Computed values

Formula & Case & Theory & Remark & Bader charge on the adsorbate (net) [e] & Adsorbate-induced work function change [eV] & Highest harmonic wavenumber of the adsorbate [1/cm] \\
\hline
adsorbed atomic H on Si-terminated Mo3Si(110) precovered with 17.7 × 10¹⁴ F atoms/cm² & supercell area of 1.35 nm² & rev-vdW-DF2 & the surface itself rearranges & -0.40 & -0.04 & 1550 \\
NH2NH adsorbed on Ir(111) precovered with 7.8 Cl per nm² & 1.03 nm² cell & rev-vdW-DF2 & the search may have missed a lower arrangement of the layer & 0.00 & -0.28 & 3090 \\